First-principles data

Task: estimate the HSE06 result for the Mn_{Ga}–S_{N} complex in wurtzite GaN (charge +1, spin 2, about Cs symmetry, nucleus: N with 4 Ga at 1.96 to 1.98 Å, 2.75 Å from the atom with the most spin).
Answer: isotropic ¹⁴N hfcc 3.16 MHz, dipolar hyperfine coupling T of ¹⁴N (A∥ = A_iso + 2T) 0.51 MHz, ¹⁴N nuclear quadrupole coupling constant 0.23 MHz, η_Q 0.85, Voronoi atomic spin population ρ 0.024 electrons and N_s↑ − N_s↓ in the atom's PAW sphere 0.004 electrons

Task: estimate the optB86b-vdW on r2SCAN geometries result for vacancy-assisted chromium migration in Ta2C (P-3m1, trigonal) (substituting for Ta, as a complex with a vacant Ta site).
Answer: magnetic moment of Cr at the transition state 0 μ_B

Q: What does LAK on r2SCAN geometries give for a Ga atom (bonded to 4 O; 3.43 Å from the defect) at interstitial H (charge +1; as a hydroxyl; nearest metals Zn at 2.3 Å, Zn at 2.5 Å, Zn at 2.8 Å, Ga at 3.1 Å and Zn at 3.1 Å) in In-Ga-Zn oxide (amorphous, 3:1:2 metal atomic ratio) (remark: such values missed their lab check; a learned potential made the glass)?
A: The ⁷¹Ga quadrupole coupling constant (C_Q) is 13.2 MHz.

Q: What does r2SCAN give for the Lu_{Hf}–Ti_{Hf} complex in monoclinic HfO2 (P21/c, monoclinic) (in the q = -1 charge state) (remark: such values missed their lab check, which had only other elements)?
A: The Hf 4f XPS binding energy shift from the pristine host (initial-state approximation, one atom 3.1 Å away from the defect center) is -0.16 eV.

Q: What does r2SCAN on HSE06 geometries give for F on O's site next to In on Sn's site in rutile SnO2 (P42/mnm) (charge +1, spin 1/2, about Cs symmetry)?
A: The combined contribution of all fluorine atoms to the net spin magnetisation is 0.00 electrons, the combined contribution of all indium atoms to the net spin magnetisation is -0.01 electrons, the combined contribution of all oxygen atoms to the net spin magnetisation is 1.03 electrons and the combined contribution of all tin atoms to the net spin magnetisation is -0.03 electrons.

Task: estimate the HSE06 on r2SCAN geometries result for Sb on Si's site at the Frank partial of vacancy type in Si (Fd-3m) (Burgers vector 1/3⟨111⟩, line along ⟨110⟩, fault plane (111), core structure: 5/7 ring, with every atom fourfold, one defect per 15.4 Å of line) (remark: not checked against measurements).
Answer: ground-state charge of the core-segregated defect with E_F at the middle of the band gap 1 e and lowest-formation-energy charge state in the bulk crystal, E_F at midgap 1 e

Task: estimate the ωB97X-D3(BJ) result for the transition state of the gas-phase ligand exchange WOF4 + SiCl4 → WOClF3 + SiCl3F (singlet path).
Answer: W-F distance (breaking bond) 2.02 Å, MBO of the breaking W–F bond 0.54, Si-Cl distance (breaking bond) 2.15 Å, MBO of the breaking Si–Cl bond 0.88, distance between the W and Cl atoms of the bond being made 2.56 Å and Mayer bond order (MBO) of the W–Cl bond being formed 0.46

Task: estimate the r2SCAN+rVV10 result for initially bare α-MoO3(010), after replacing 7.0 O per nm² by S (in-plane supercell area: 1.29 nm2) (remark: the slab may be too thin).
Answer: back bonds broken per computational cell 0

Q: What does PBEsol on HSE06 geometries give for vanadium on the zirconium site in monoclinic ZrO2 (charge +2, spin 1/2, about C1 symmetry, nucleus: O with 1 V at 1.71 Å and 2 Zr at 2.28 to 2.45 Å, 2.6 Å from the atom with the most spin) (remark: a lower, rearranged state exists)?
A: The ¹⁷O isotropic hyperfine coupling constant is -2.73 MHz, the ¹⁷O anisotropic hfi parameter (A∥ − a)/2 is -3.91 MHz, the ¹⁷O quadrupole coupling constant is -1.21 MHz and the Voronoi atomic spin population ρ is 0.022 electrons.

Task: estimate the PBEsol on HSE06 geometries result for C on N's site next to Ca on Al's site in wurtzite AlN (P63mc) (charge +1, spin 1/2, about Cs symmetry, nucleus: Ca with 3 N at 2.17 to 2.23 Å and 1 C at 2.31 Å, part of the defect, 2.23 Å from the atom with the most spin) (remark: this charge is never the stable one; the sign means little, as η is near 1).
Answer: eQV_zz/h for ⁴³Ca 5.36 MHz

Q: What does HSE06 on r2SCAN geometries give for an O atom (bonded to 1 In and 2 Ga at 1.82 to 2.08 Å) in In-Ga-Zn oxide (amorphous, 3:1:1 metal atomic ratio) (non-defective cell, melt-quench realization 8) (remark: such values missed their lab check; a learned potential made the glass)?
A: The ¹⁷O quadrupole coupling constant (C_Q) is 6.02 MHz.

Q: What does RPBE give for an individual Nb atom on an uncovered NiAl(110) substrate (remark: the same calculation in r2SCAN+rVV10 missed its lab check on barriers)?
A: The minimum activation energy for surface diffusion by hopping is 0.556 eV and the activation energy for adatom hopping in the second easiest direction is 0.717 eV.

Q: What does HSE06 give for N on O's site with added H near the interface of amorphous SiO2 on amorphous InGaZnO4 (model 2) (1.5 Å into the amorphous InGaZnO4 from interface 1) (remark: one site in one model; includes a wider rearrangement of the stack; a lower state of another sort isn't counted; an unsure charge correction; the passivant doesn't stay bonded at the defect; a nearby site is lower; its depth differs with its charge; not checked against measurements)?
A: The E_B, positive when bound, relative to interstitial H 5.0 Å deep in amorphous InGaZnO4, E_F = E_VBM of amorphous InGaZnO4 is -0.15 eV and the E_b (positive if bound) vs. interstitial H 5.0 Å into amorphous InGaZnO4, E_F at mid-gap of amorphous InGaZnO4 is -0.15 eV.

Task: estimate the r2SCAN + one-dimensional multiphonon theory with HSE06 coupling result for Sr_{Hf} in HfZrO4 (Pc, monoclinic) (N↑ − N↓ equivalent to 1 μB at q = -1 and 0 μB at q = -2) (remark: one charge is never the lowest (negative U); the host also self-traps holes; from an extrapolated curve; such values missed their lab check badly, and real capture can be far faster).
Answer: hole capture cross section by direct multiphonon emission at 300 K for the defect in charge state -2 5.2e-15 cm²

Task: estimate the HSE06 result for the Ge_{Y}–Zr_{Y} complex in cubic Y2O3 (ground-state configuration in each charge state) (remark: the supercell may bias an open shell's anisotropy; not checked against measurements).
Answer: lowest principal value of the force dipole tensor at defect charge q = -1, Fermi level at the top of the valence band (positive when it dilates the crystal) -4.7 eV, intermediate principal value of the elastic dipole tensor (positive = expansive) for charge state -1, Fermi level at the VBM 3.5 eV and maximum principal elastic dipole, charge -1, E_F − E_VBM = 0 (positive for expansion) 5.2 eV

Q: What does TASK give for H interstitial in the interfacial region of Al2O3 on In-terminated (001) InP (1.5 Å into the InP from interface 2, the lower cation-terminated (001) face of InP against Al2O3, bonded to 1 P at charge +1, bonded to 2 In at charge -1) (remark: one site in one model; shallow levels aren't counted)?
A: The thermodynamically stable charge state for E_F at the InP valence band maximum is 1 e and the favored charge state under n-type-limit conditions, E_F = E_C of InP is -1 e.